When diethylzinc adsorbed on a full inhibitor layer of aniline (bound by aniline + OH* → C6H6N* + H2O; 4.2 per nm²) on amorphous HfO2 with 6.7 OH/nm² (1.19 nm² supercell) is calculated with transition-state theory on HSE06-D3(BJ)//r2SCAN+rVV10 (remark: not checked against measurements; one patch of a glass that a learned potential made; with estimated vibrations), the kB T² d ln k_des/dT for molecular desorption at 250 °C is 0.51 eV, the log10 of the rate constant for non-dissociative desorption in s⁻¹ at 150 °C is 10.9, the log10 of the rate constant for non-dissociative desorption in s⁻¹ at 250 °C is 12.1 and the log10 of the rate constant for non-dissociative desorption in s⁻¹ at 350 °C is 12.9. We ran transition-state theory on r2SCAN+rVV10 on tricarbonyl(trimethylenemethane)ruthenium adsorbed on a full inhibitor layer of aniline (bound by aniline → C6H6N* + ½ H2; 2.7 per nm²) on clean (110) surface of tungsten (1.48 nm² supercell) (remark: not checked against measurements; with estimated vibrations) and found that its kB T² d ln k_des/dT for molecular desorption at 250 °C is 0.61 eV, its log10 of the prefactor of molecular desorption in s⁻¹ at 250 °C is 17.6, its log10 of the rate constant for non-dissociative desorption in s⁻¹ at 150 °C is 10.3, its log10 of the rate constant for non-dissociative desorption in s⁻¹ at 250 °C is 11.7 and its log10 of the rate constant for non-dissociative desorption in s⁻¹ at 350 °C is 12.6.